compound	case	theory	remark	ΔEIS vs. neutral site + HCl(g) [eV]	energy of the final state with respect to the neutral site plus free HCl [eV]
O vacancy near the interface between monoclinic HfO2(001) and amorphous SiO2, HfO2 on top	2.2 Å into the amorphous SiO2 from interface 1, total charge 0, reaction: among the atoms of Si-Si + HCl, a step that breaks Si-Si and Cl-H and forms Hf-Cl, Hf-O, Si-Cl, Si-O and Si-H	HISS	one path at one site in one model; not checked against measurements	-0.06	-2.55